compound & space group & system & functional & remark & result & measured \\
\hline
Fe$_3$MnLa$_2$As$_4$ & #115 & - & r2SCAN meta-GGA & not the ground state & formation energy -0.60 eV atom⁻¹ & - \\
BeCdPb$_2$Se$_4$ & #156 & - & r2SCANh & - & calculated band-gap energy 1.30 eV & - \\
ordered Hf$_{1.5}$Ti$_{1.5}$Ir & #155 & - & r2SCAN meta-GGA & - & volumetric mass density 12.66 g/cc; average nearest-neighbor distance ⟨d$_{NN}$⟩ 2.653 Å; lattice parameter along the a axis 7.241 Å; length of lattice vector c 9.212 Å; mean Hf-site bond distance (CN = 14) 3.017 Å & - \\
MoRhO$_5$ & #38 & at 2 GPa & DFT (PBEsol) & - & calculated band-gap energy 0.00 eV & - \\
Pd5Li & Cmmm & - & PET-OMat-S (machine-learned potential) & - & B$_0$ 134 GPa & - \\
CuLuP$_2$Se$_6$ & #163 & - & r2SCAN+D3(BJ) & - & formation energy -0.62 eV atom⁻¹ & - \\
Co$_2$YAs$_2$ & #139 & - & DFT (PBEsol) & - & atomic volume 15.3 Å3/atom & - \\
ordered AlAs$_{0.8}$Sb$_{0.2}$ & #44 & - & DFT-LDA & - & atomic volume 23.6 Å3/atom & - \\
ZrSc$_2$MgO$_6$ & #146 & - & DFT (PBEsol) & - & B$_0$ 170 GPa & - \\
cubic AlPt$_3$ & - & -1% biaxial strain in the (111) plane & PET-MAD-S 1.6 (machine-learned potential) & - & atomic volume 14.6 Å3/atom & - \\
MnHfC & #189 & -0.8% biaxial strain in the (0001) plane & revTPSS & - & density of states N(E) averaged over approximately E$_F$ ± 0.2 eV 0.505 states/eV per atom & - \\
Cd2Hg5S4Se3 & R3m & - & HSE06 hybrid DFT & - & calculated smallest direct gap 0.370 eV & - \\
C$_{20}$H$_{17}$N$_3$O$_3$ & #1 & at 0.5 GPa & rVV10 & doubtful & orientationally averaged effective hole mass (harmonic average) 8.739 mₑ & - \\
MnFe2In & P4/mmm & - & DFT-LDA & - & magneto-crystalline anisotropy energy (MAE) per volume (positive values favour an easy axis) 0.251 MJ/m³; M$_{orb}$ for the most magnetic atomic species 0.023 μB; Poisson's ratio from the Hill-averaged bulk and shear moduli 0.321 & - \\
PtPdB & #43 & - & PET-MAD-S 1.6 (machine-learned potential) & - & transverse wave speed c$_T$ in a polycrystalline solid 1.713 km/s; Debye temperature (elastic) 245.6 K & - \\
FePSe & #14 & +0.75% uniaxial strain along [001] & SevenNet-0 (machine-learned potential) & - & atomic volume 14.5 Å3/atom & - \\
BiSF & #62 & - & rev-vdW-DF2 & - & formation energy -1.40 eV atom⁻¹ & - \\
La3Ni4Ga2 & C2/m & - & DFT (PBEsol) & - & calculated band-gap energy 0.00 eV & - \\
2H-CuYO$_2$ & #194 & +1.2% biaxial strain in the (10-10) plane & evGW0@r2SCAN & - & calculated band-gap energy 3.92 eV & unstrained CuYO2 (phase not stated): optical gap = 3.5 eV \\
PuF3 & P63/mmc & +2.4% uniaxial strain along [11-20] & HSE06 hybrid DFT & - & calculated band-gap energy 3.72 eV & - \\
C3H12AlN & R3m & at 1 GPa & rVV10 & - & atomic volume 8.6 Å3/atom & - \\
Al$_8$Mo$_4$U & #139 & - & MACE-MPA-0 (machine-learned potential) & - & lowest optical phonon frequency at Γ (imaginary shown as negative) 66.48 cm^-1 & - \\
CdHg3S2Te2 & R3m & +1% uniaxial strain along [1-100] & DFT (PBEsol) & - & atomic volume 29.9 Å3/atom & - \\
Hf$_4$O$_4$TeS$_3$ & #25 & - & rev-vdW-DF2 & - & orientationally averaged effective hole mass (harmonic average) 0.464 mₑ & - \\